According to ωB97M-V/SMD//B3LYP-D4, the Si(OH)3-OSiH3 cluster model of SiO2 in the second intermediate state of silicon–oxygen bond scission by H2PO4⁻ in water (3 further explicit waters, etchant at 1 mol/L, associative path; at this point: adduct) has a Si–O(leaving group) Wiberg bond index of 0.34, a central Si atomic charge (IAO) of 1.88 e and a partial charge on the leaving oxygen from intrinsic atomic orbital analysis of -0.86 e.

At the ωB97M-V/SMD//B3LYP-D4 level, the second intermediate in the aqueous cleavage of the Si-O bond of SiF3-OB(OH)3⁻ (a cluster model of borosilicate glass) by acid hydrolysis with H3O⁺ (3 further explicit waters, etchant at 1 mol/L, associative path; at this point: adduct) shows a Si–O(leaving group) Wiberg bond index of 0.70, a central Si atomic charge (IAO) of 2.00 e and a partial charge on the leaving oxygen from intrinsic atomic orbital analysis of -0.89 e.

According to ωB97M-V/SMD//B3LYP-D4, the first transition state in the aqueous cleavage of the Si-O bond of Si(OSiH3)(CH3)2-OSiH3 (a cluster model of a low-k organosilicate) by HF (3 further explicit waters, etchant at 1 mol/L, associative path; at this point: Si-F forms and 2 H transfers) has a Si–O(leaving group) Wiberg bond index of 0.65, a central Si atomic charge (IAO) of 1.69 e, a partial charge on the leaving oxygen from intrinsic atomic orbital analysis of -0.98 e and a Si-F Wiberg bond order (forming bond) of 0.35.

According to ωB97M-V/SMD//B3LYP-D4, the first transition state in the aqueous cleavage of the Si-O bond of Si(NH2)3-OSiH3 (a cluster model of silicon oxynitride) by water (3 further explicit waters, in pure water, associative path; at this point: Si-O forms and H transfer) has a Si–O(leaving group) Wiberg bond index of 0.59, a central Si atomic charge (IAO) of 1.75 e, a partial charge on the leaving oxygen from intrinsic atomic orbital analysis of -1.04 e and a Si-O Wiberg bond order (forming bond) of 0.33.